Computed values

Crystal & Space group & System & Functional & Result \\
\hline
triclinic Zn$_{16}$TcSi$_{15}$O$_{48}$ & P1 & - & PBE0 & formation energy from the elements -2.29 eV atom⁻¹ \\
Ba2O(SO4) & C2/m & (001) surface & r²SCAN & adsorption energy of NH$_{3}$ at a cation site -0.66 eV \\
Mg16Ga8AsP7N32 & Cm & (010) surface & r²SCAN & surface energy σ 2.83 J m-2 \\
Ti3P-type Ta$_{3}$Si & - & - & GGA-PBEsol & atomic volume 16.5 Å^3/atom \\